formula	space group	functional	remark	magnetic moment per atom [μ_B/atom]
monoclinic AlMoYC	C2/m	r²SCAN	-	0.00
rhombohedral CoHf2SrP4	R3m	r²SCAN	-	0.00
orthorhombic Sr5GeAs2	Cmcm	r²SCAN	-	0.00
Fe3Ti2SiO10	P1	r²SCAN+U	-	0.00
SrInAlO4	Pnma	r²SCAN	-	0.00
trigonal lithium aluminum hexafluoride	P-3c1	r²SCAN0	-	0.00
monoclinic Cu3Si2Bi3	Pm	r²SCAN+rVV10	-	0.00
triclinic Fe4Si5O44P11	P1	r²SCAN+U	the magnetic order is undecided	0.02
orthorhombic RhInSrO4	Pmn2_1	r²SCAN	-	0.00
monoclinic MoTaHfSe6	Pm	r²SCAN+rVV10	-	0.00
tetragonal Ga8Co11Cr5	P-42m	r²SCAN	the magnetic order is undecided	0.43
K2ReCl2F4	P21	r²SCAN	-	0.00
tetragonal ReTi2LaBaKO9	P4mm	r²SCAN+U	-	0.00
monoclinic V3Hf4Na2N9	C2/m	r²SCAN	-	0.00
orthorhombic CrMnF7	C222_1	r²SCAN+U+rVV10	-	0.00
triclinic NbTa2O8	P1	r²SCAN	-	0.00
monoclinic MoMn2F7	P2_1	r²SCAN+U	-	0.00
cubic SnTi3	Pm-3n	r²SCAN	-	0.89
Cu2ScO4	I41/a	r²SCAN	-	0.00
SrMo2O5	P3m1	r²SCAN	-	0.00
rhombohedral IrAlMgNaO6	R3	r²SCAN+rVV10	the magnetic order is undecided	0.00
tetragonal Hg2GeBi4	I4/mmm	r²SCAN+rVV10	-	0.00
monoclinic SnZnSe2	Pm	r²SCAN+rVV10	-	0.00
hexagonal AgSi3As5	P6_3mc	r²SCAN+rVV10	-	0.00